{"compound": "AcB6LuO18Ra6", "space_group": "R-3, rhombohedral", "method": "PBE0", "calculated minimum vertical gap between the valence and conduction bands [eV]": 6.34, "calculated electronic band gap E_g with SOC included [eV]": 6.23, "D_calc [g/cm3]": 6.96, "formation energy ΔE_cp relative to the most competing phases [meV per atom]": 12}
{"compound": "Mg3Bi2", "space_group": "P42/nmc", "method": "hybrid DFT (HSE06)", "calculated minimum vertical gap between the valence and conduction bands [eV]": 0.76}
{"compound": "Zn2SbAs", "space_group": "Pca21", "method": "hybrid DFT (HSE06)", "calculated minimum vertical gap between the valence and conduction bands [eV]": 0.88}
{"compound": "MoS2Te2W", "space_group": "Pmc2_1, orthorhombic", "method": "hybrid DFT (HSE06)", "calculated minimum vertical gap between the valence and conduction bands [eV]": 1.66}